r2SCAN run on glassy (In2O3)0.342(ZnO)0.309(SnO2)0.174(WO3)0.174 (remark: a learned potential made the glass) finished: static relative permittivity ε_r = 18.9
r2SCAN run on glassy (B2O3)0.525(Al2O3)0.115(MgO)0.213(SiO2)0.148 (remark: a learned potential made the glass) finished: static relative permittivity ε_r = 4.71
r2SCAN run on amorphous Zn56Sn24Ga20 oxide (remark: a learned potential made the glass) finished: static relative permittivity ε_r = 14.4
r2SCAN run on glassy (ZnO)0.76(HfO2)0.24 (remark: a learned potential made the glass) finished: static relative permittivity ε_r = 14.4
r2SCAN run on amorphous As5S79Te16 (remark: a learned potential made the glass) finished: static relative permittivity ε_r = 8.97
r2SCAN run on amorphous Si74Na26 oxide (remark: a learned potential made the glass) finished: static relative permittivity ε_r = 5.15
r2SCAN run on glassy Al0.63B0.37O0.879N0.414 (remark: a learned potential made the glass) finished: static relative permittivity ε_r = 7.45
r2SCAN run on glassy (HfO2)0.758(BaO)0.189(Al2O3)0.053 (remark: a learned potential made the glass) finished: static relative permittivity ε_r = 15.7
r2SCAN run on amorphous Si87Sr13 oxynitride with 67% N (remark: a learned potential made the glass) finished: static relative permittivity ε_r = 8.64
r2SCAN run on glassy (HfO2)0.726(La2O3)0.274 (remark: a learned potential made the glass) finished: static relative permittivity ε_r = 23.6
r2SCAN run on glassy Hf0.33Y0.25Si0.24Zr0.18O0.768N0.738 (remark: a learned potential made the glass) finished: static relative permittivity ε_r = 20.5
r2SCAN run on amorphous Sn38In26Zn22Si14 oxide (remark: a learned potential made the glass) finished: static relative permittivity ε_r = 12.7
r2SCAN run on amorphous Al54Hf46 oxide (remark: a learned potential made the glass) finished: static relative permittivity ε_r = 13.8
r2SCAN run on glassy (La2O3)0.471(SiO2)0.529 (remark: a learned potential made the glass) finished: static relative permittivity ε_r = 16.9
r2SCAN run on glassy (SrO)0.566(Al2O3)0.205(HfO2)0.229 (remark: a learned potential made the glass) finished: static relative permittivity ε_r = 12.8
r2SCAN run on glassy (TiO2)0.844(Ta2O5)0.156 (remark: a learned potential made the glass) finished: static relative permittivity ε_r = 25.5
r2SCAN run on glassy Ge15Te8Se77 (at.%) (remark: a learned potential made the glass) finished: static relative permittivity ε_r = 10.8
r2SCAN run on glassy SiO0.461N1.026 (remark: a learned potential made the glass) finished: static relative permittivity ε_r = 6.93
r2SCAN run on glassy Te60Ga30In10 (remark: a learned potential made the glass) finished: static relative permittivity ε_r = 16.7
r2SCAN run on glassy Si0.59Al0.27B0.14O1.664N0.088 (remark: a learned potential made the glass) finished: static relative permittivity ε_r = 4.70
r2SCAN run on glassy (HfO2)0.882(TiO2)0.092(Al2O3)0.026 (remark: a learned potential made the glass) finished: static relative permittivity ε_r = 20.2
r2SCAN run on glassy SiO0.211N1.193 (remark: a learned potential made the glass) finished: static relative permittivity ε_r = 8.14
r2SCAN run on glassy (ZrO2)0.438(HfO2)0.26(TiO2)0.26(Ta2O5)0.042 (remark: a learned potential made the glass) finished: static relative permittivity ε_r = 21.0
r2SCAN run on amorphous Hf55Si36Ta9 oxide (remark: a learned potential made the glass) finished: static relative permittivity ε_r = 11.3
r2SCAN run on amorphous Hf70Y30 oxide (remark: a learned potential made the glass) finished: static relative permittivity ε_r = 19.1
r2SCAN run on amorphous Zn46Ge29Sn25 oxide (remark: a learned potential made the glass) finished: static relative permittivity ε_r = 12.8
r2SCAN run on glassy Ge9Si29As27Se35 (at.%) (remark: a learned potential made the glass) finished: static relative permittivity ε_r = 10.1
r2SCAN run on amorphous Sn78Al22 oxide (remark: a learned potential made the glass) finished: static relative permittivity ε_r = 14.9
r2SCAN run on glassy ZnO–In2O3 (88.9 mol% ZnO, 11.1 mol% In2O3) (remark: a learned potential made the glass) finished: static relative permittivity ε_r = 13.8
r2SCAN run on amorphous Si80B20 oxynitride with 29% N (remark: a learned potential made the glass) finished: static relative permittivity ε_r = 4.75
r2SCAN run on amorphous As23Ge11Se66 (remark: a learned potential made the glass) finished: static relative permittivity ε_r = 10.7
r2SCAN run on glassy Ge30As29Se41 (at.%) (remark: a learned potential made the glass) finished: static relative permittivity ε_r = 12.7